gas-phase ion-pair formation e⁻ + MoCp(OMe) → Mo(OMe)⁺ + Cp⁻ + e⁻ / ωB97M-V//ωB97X-D3(BJ) (remark: not checked against measurements) / 0 K thermochemical threshold energy: 9.53 eV
SOCl2 adsorbed on bare RuAl(110), coverage 1.00 per nm², intact / r2SCAN+rVV10 (remark: partly dissociated, with a bond stretched by over 18%; at best metastable, as a reacted form is lower in r2SCAN+rVV10) / E<sub>def</sub>(surface): 0.15 eV / deformation energy of the adsorbate: 2.26 eV / interaction energy of adsorbate and substrate frozen in their adsorbed geometries: -5.42 eV / non-local van der Waals contribution to the adsorption energy: -0.46 eV / ΔZPE of adsorption: -0.01 eV / maximum adsorbate vibrational wavenumber (harmonic approximation): 919 cm-1
hcp Ru(0001) with 7.9 nm⁻² of H, randomly deposited and then annealed, mean of 2 samples, 101 Å² surface cell / r2SCAN + Boltzmann transport (remark: this method missed its lab check) / diffuse scattering fraction 1 - p (0 for specular scattering): 0.269 / surface-scattering contribution to the resistivity–thickness product per surface, thick-film limit: 1.92 μΩ cm nm
CH<sub>2</sub>CH(CH)O* on Ir(111) / rev-vdW-DF2 / minimum bond length from adsorbed-species carbon to surface iridium: 1.88 angstrom / minimum bond length from adsorbed-species oxygen to surface iridium: 1.98 angstrom / max. C-H bond length (adsorbate): 1.11 angstrom / max. C-C bond length (adsorbate): 1.55 angstrom / carbon–oxygen bond length in the adsorbate: 1.41 angstrom
substrate-free ZrO<sub>2</sub> film 6 cation layers thick, cut parallel to the (001) plane of the tetragonal P42/nmc crystal, indexed on a 3.6 × 3.6 × 5.2 Å cell, at +1.5% biaxial strain, bare / HSE06 on r2SCAN+rVV10 geometries (remark: not checked against measurements; it may have no barrier to the lower form; only metastable; the k-mesh can miss a band edge) / mean electron affinity χ of the two faces, referenced to the bulk conduction band minimum: 3.19 eV
amorphous HfO2 with 6.7 OH per nm², reaction Hf(NEtMe)4 → HfC12H32N4(H)* (in which the surface's O-H bond parts, with what it took from the surface in brackets; Hf(NEtMe)4 = tetrakis(ethylmethylamido)hafnium) at a full inhibitor layer of aniline (bound by aniline + OH* → C6H6N* + H2O; 4.2 per nm²), 1.19 nm² cell / r2SCAN+rVV10 (remark: not checked against measurements; a surface atom is drawn up, over an unknown barrier; an unconfirmed saddle; crowded by its periodic images; one patch of a glass that a learned potential made) / E<sub>TS</sub> − E<sub>IS</sub>, with the adsorbed state as initial state (IS): 2.06 eV
N on O's site in amorphous In-Ga oxide (In:Ga = 1:2), at an O site originally bonded to Ga at 1.90 Å, Ga at 1.90 Å, Ga at 1.97 Å, In at 2.54 Å, Fermi level at the conduction band minimum, against ½N2 and ½O2 / HSE06 hybrid DFT (remark: a learned potential made the glass; not checked against measurements, and a related check on crystals missed; a single hole may be bound too weakly; one site in one model) / defect formation energy E^f[X^q] for q = 0: 4.82 eV
TaN [P-6m2], free-standing 0.46 nm diameter [10-10] nanowire, 8 atoms per repeat, as Ta4N4 / r2SCAN meta-GGA (remark: partly reconstructed from the ideal cut) / average relaxation-induced bond strain with respect to the ideal as-cut geometry: -0.9 % / greatest width of the nanowire between atomic centres: 4.5 angstrom